First-principles data

| formula | system | theory | remark | shortest Co-Co distance within the cluster [Å] | shortest distance to a surface O atom [Å] | net Bader charge on the cluster [e] | net Hirshfeld spin moment on the cluster [μB] | adhesion energy against the free cluster frozen in this shape (positive if bound) [eV] |
|---|---|---|---|---|---|---|---|---|
| Co_4 on TiN(111) terminated by a complete O layer in the sites of the next N layer, with one-third of the O atoms carrying H | energetically best mounded or standing shape | r2SCAN+rVV10 | an idealized termination | 2.17 | 1.85 | 0.84 | 8.7 | 3.56 |